Calculated properties

Calculations on Al₃Cu₂PdZr₂Sc in Amm2 with r2SCAN meta-GGA yield a ΔE_f of -0.61 eV atom⁻¹.
With r²SCAN+U, we obtain for Pt₂NiCuO₆ in Cmmm a ΔE_f of -0.81 eV atom⁻¹.
Calculations on AgCu₉ in Pmmm with r2SCAN meta-GGA yield a ΔE_f of 0.04 eV atom⁻¹.
Calculations on Hf₄N₃S in P6₃/mmc with r2SCAN meta-GGA yield a ΔE_f of -1.76 eV atom⁻¹.
Calculations on Sn₂Ga₃FeSc₃ in P6̄2m with r2SCAN meta-GGA yield a ΔE_f of -0.48 eV atom⁻¹.
With r2SCAN meta-GGA, we obtain for Ti₁₂Bi₁₅YO₄₈ in P1 a ΔE_f of -2.38 eV atom⁻¹.
With r2SCAN meta-GGA, we obtain for CaGe₂S₄ in Pnma a ΔE_f of -0.92 eV atom⁻¹.
Calculations on C6H4CdN2O4S3 in P212121 with r²SCAN+rVV10 yield a ΔE_f of -0.38 eV atom⁻¹.
With r2SCAN meta-GGA, we obtain for Ca₂SiS₄ in P2₁ a ΔE_f of -1.73 eV atom⁻¹.
Calculations on ZrAg₂Rb₂Se₂S₂ in C2 with r²SCAN+rVV10 yield a ΔE_f of -1.16 eV atom⁻¹.
With r2SCAN meta-GGA, we obtain for BaMg2AgZn in I4mm a ΔE_f of -0.18 eV atom⁻¹.
Calculations on Cs2LaNp3O12 in C2/m with r²SCAN+U yield a ΔE_f of -2.87 eV atom⁻¹.
With r²SCAN+rVV10, we obtain for AlTe₂ in C2/m a ΔE_f of -0.34 eV atom⁻¹.
With r²SCAN+rVV10, we obtain for PuBaLiSe₃ in Cmcm a ΔE_f of -1.99 eV atom⁻¹.
With r2SCAN meta-GGA, we obtain for Ti8C3N3S2 in P-3m1 a ΔE_f of -1.51 eV atom⁻¹.
With r2SCAN meta-GGA, we obtain for Ti₂Sc₄N₃S₃ in C2/c a ΔE_f of -1.99 eV atom⁻¹.
With r²SCAN+rVV10, we obtain for Mg₅BaSb₄ in P3̄m1 a ΔE_f of -0.71 eV atom⁻¹.
With r2SCAN meta-GGA, we obtain for Cu₃Pd₄Mn in P4/mmm a ΔE_f of -0.26 eV atom⁻¹.
With r2SCAN meta-GGA, we obtain for Zn₂IrLa in Cmcm a ΔE_f of -0.56 eV atom⁻¹.
With r²SCAN+rVV10, we obtain for Sn₃MgBr₂Cl₆ in C2/m a ΔE_f of -1.30 eV atom⁻¹.
Calculations on HfCs₂Cl₅F in I4mm with r²SCAN+rVV10 yield a ΔE_f of -2.62 eV atom⁻¹.
With r2SCAN meta-GGA, we obtain for SnCuRuNb in F4̄3m a ΔE_f of -0.15 eV atom⁻¹.
Calculations on La₃Se₂S in I4/mmm with r²SCAN+rVV10 yield a ΔE_f of -2.33 eV atom⁻¹.
Calculations on AlZn₅Hf₆ in Immm with r2SCAN meta-GGA yield a ΔE_f of -0.24 eV atom⁻¹.
Calculations on Pb₂Zr₃HfC₂ in P3m1 with r2SCAN meta-GGA yield a ΔE_f of -0.78 eV atom⁻¹.
Calculations on Ga₃Na₃GeO₈ in R3̄m with r2SCAN meta-GGA yield a ΔE_f of -2.02 eV atom⁻¹.
Calculations on TlCmTe2 in R-3m with r²SCAN+rVV10 yield a ΔE_f of -1.15 eV atom⁻¹.
With r²SCAN+rVV10, we obtain for Zr₄BiTe₃ in Pmmn a ΔE_f of -0.90 eV atom⁻¹.
Calculations on IrMg₅Y in Cmcm with r2SCAN meta-GGA yield a ΔE_f of -0.30 eV atom⁻¹.
With r2SCAN meta-GGA, we obtain for In₅Pd₃Sr₂ in Cmc2₁ a ΔE_f of -0.63 eV atom⁻¹.
With r2SCAN meta-GGA, we obtain for K₈B₃O₈ in C2/m a ΔE_f of -1.99 eV atom⁻¹.
Calculations on Co₂Cs₃F₉ in C2/c with r²SCAN+U yield a ΔE_f of -2.61 eV atom⁻¹.